- amorphous Al2O3 with 7.2 OH per nm², surface Al atom (bonded to 4 O, and to O of the adsorbate; 1.2 Å below the adsorbate-free surface's top heavy atom) beside adsorbed atomic O, coverage 0.90 per nm²: PBEsol ΔSCF on r2SCAN+rVV10 geometries (remark: one small patch, and a learned potential made the glass; the surface is metastable, as it has a lower form; its calibration, in a metal, may not carry over; at best metastable, as a reacted form is lower; a bond of the surface opens) binding energy E$_b$ of the aluminum 2p3/2 level with respect to the vacuum level of the surface without adsorbates (calibrated to one measured line) 78.84 eV